First-principles data

r2SCAN+SOC gives Zn2CuRu in Fm-3m an average DOS within approximately ±0.2 eV of the Fermi level of 0.284 states/eV per atom and a mean Fermi velocity ⟨v_F⟩ of 6.366 10⁵ m/s.